Computed values

According to harmonic transition-state theory on rev-vdW-DF2, the reaction CH3OH* → CH3* + OH* on Ir(111) precovered with 2.5 Me-amd per nm² (1.61 nm² cell, Me-amd: N,N'-dimethylacetamidinate) (remark: this method missed its lab check on clean surfaces' barriers; a lower path, on which other bonds change too, may exist) has a log10 of the forward rate constant in s⁻¹ (200 °C) of -8.8, a log10 of the forward rate constant in s⁻¹ (300 °C) of -5.1, a log10 of the forward rate constant in s⁻¹ (400 °C) of -2.5, a log10 of the backward rate constant in s⁻¹ (300 °C, per site at unit coverages) of -5.9 and a log10 of the reaction probability per collision from the gas (300 °C, if the layer doesn't block it) of -14.9.
At the harmonic transition-state theory on rev-vdW-DF2 level, the reaction MoHCp(CO)3* → MoHCp(CO)2* + CO* on Mo(110) precovered with 9.1 CO per nm² (1.75 nm² cell) (remark: this method missed its lab check on clean surfaces' barriers; the saddle has no imaginary mode on a rigid slab; may be too fast, as any rise to the separated fragments isn't counted) shows a log10 of the forward rate constant in s⁻¹ (200 °C) of 11.7, a log10 of the forward rate constant in s⁻¹ (300 °C) of 11.9 and a log10 of the forward rate constant in s⁻¹ (400 °C) of 12.1.